First-principles data

r2SCAN predicts that SZr2 in P-3m1 has a lowest ω_opt(Γ) (< 0 if imaginary) of 125.2 1/cm.
PBEsol gives AuSc3Si2Zn3 in P-62m a bulk modulus B0 of 113 GPa.
HSE06 gives Al2In3Sb6Ti in Pmm2 (remark: doubtful) a theoretical band gap of 0.8 eV.
PET-OMat-S (machine-learned potential) predicts that HfMoNi6 in P-6m2 has an average volume per atom of 12 Å^3/atom.
SevenNet-l3i5 (machine-learned potential) predicts that C4HfMo2Si in P3m1 (remark: doubtful: it relaxed to a cell whose proportions differ from the given one's by over 8%) has a C44 of 15.19 GPa, a Poisson's ratio (Voigt–Reuss–Hill average) of 0.422, an aggregate compressional wave velocity VP of 5.891 km s⁻¹, a polycrystalline transverse sound velocity of 2.168 km s⁻¹ and a ΘD (elastic) of 310.8 K.
HSE06 gives 4H-Cu in P63/mmc (remark: without LO-TO splitting) an ω_max(Γ) of 226 1/cm.
BEEF-vdW predicts that AlCo3Ga2 in P4/mmm has an average volume per atom of 12 Å^3/atom.
LDA gives CuIn in P6_3/mmc (+3% axial strain along [1-100] at fixed cross-section) (remark: without LO-TO splitting) an ω_max(Γ) of 258 1/cm.
PBEsol predicts that Be2Mg2Se3Te in R3m (+2% axial strain along [1-100] at fixed cross-section) has a lowest ω_opt(Γ) (< 0 if imaginary) of 24.20 1/cm.
rVV10 predicts that Co6LuScTi4 in I4/mmm (external pressure of 7.5 GPa) has a density of states within about 0.4 eV of the Fermi energy of 0.884 states/eV per atom, a spin polarization ratio near the Fermi energy of 12.85 % and a highest spin magnetic moment among all atomic sites of 0.772 μ_B.
OFR2 predicts that Se8Sn3Zr in P2/m (remark: doubtful: it includes the strain energy of another functional's geometry) has a formation enthalpy of -0.6 eV/atom.
r2SCAN gives barium monoferrite (BaFe2S4) in I4/m a theoretical Eg^dir of 1.539 eV.
r2SCAN+D3(BJ)-ATM gives CdI4Li2 in P-42m ((001)-plane biaxial strain: -1.2%) a strain energy per atom of 0.405 meV/atom and an average in-plane stress (tensile positive) of -0.153 GPa.
HSE06 gives RuSn2 in I4/mcm ((110)-plane biaxial strain: -1%) a lowest ω_opt(Γ) (< 0 if imaginary) of 85.25 1/cm.
MACE-MPA-0 (machine-learned potential) predicts that C8Lu in P6/mmm has a lowest ω_opt(Γ) (< 0 if imaginary) of 94.12 1/cm.
PBEsol+D3 gives Ga2Na2OSe3 in C2 (+1% axial strain along [010] at fixed cross-section) a theoretical band gap of 1.6 eV.
r2SCAN gives Ga4Al2PSb5 in P3m1 (remark: without LO-TO splitting) an ω_max(Γ) of 360 1/cm.
AM05 predicts that CsRbLiRhBr6 in P3m1 has an average volume per atom of 32 Å^3/atom.
r2SCAN predicts that AlGa2InSb4 in Amm2 has an average volume per atom of 31 Å^3/atom.
r2SCAN predicts that GaIn3Te6 in R3 has a lowest ω_opt(Γ) (< 0 if imaginary) of 33.27 1/cm.
PBEsol predicts that BeHgZnS3 in Imm2 (-0.75% biaxial strain in the (100) plane) (remark: without LO-TO splitting) has an ω_max(Γ) of 541 1/cm.
r2SCAN gives BiInTi6 in P-6m2 a mass density of 6.948 g/cc, an average nearest-neighbor distance ⟨dNN⟩ of 2.911 Å, a length of lattice vector a of 5.930 Å, a lattice constant c of 4.795 Å, a mean In–neighbor distance (12 nearest neighbors) of 2.967 Å and a mean Bi–neighbor distance (12 nearest neighbors) of 2.969 Å.
vdW-DF2 gives B2GaN2P in I-4m2 a hole eff. mass (directional harmonic avg.) of 0.401 m_e, a polycrystalline shear modulus in the Voigt-Reuss-Hill approximation of 96.98 GPa, an isotropic Young's modulus in the Voigt–Reuss–Hill (VRH) scheme of 246.5 GPa, a C11 of 392.1 GPa and a C12 of 27.12 GPa.
PBEsol gives Ag4AuZr in P6/mmm (at the lattice parameters of ZrAuZn4) (remark: without LO-TO splitting) an ω_max(Γ) of 289 1/cm.